Calculated properties

With hybrid DFT (HSE06), we obtain for the (010) surface of Sr3In4Ga2 (space group C2/m) (7.3 Å film) a near-Fermi-level density of states (DOS, window half-width ≈ 0.2 eV) of 0.539 states/eV per atom. Calculations on the (110) facet of Pd2AuSn4 (space group C2/m, monoclinic) (3.7 Å film) with SG4 yield a near-Fermi-level density of states (DOS, window half-width ≈ 0.2 eV) of 0.650 states/eV per atom. With DFT (PBEsol), we obtain for the (110) facet of FeCoNi4 (space group Pmm2, orthorhombic) (6.0 Å film) a near-Fermi-level density of states (DOS, window half-width ≈ 0.2 eV) of 1.241 states/eV per atom and a highest spin moment of any atom of 2.861 μ_B. With WC, we obtain for BaPtNiAl5 (space group Imm2, orthorhombic) a near-Fermi-level density of states (DOS, window half-width ≈ 0.2 eV) of 0.322 states/eV per atom.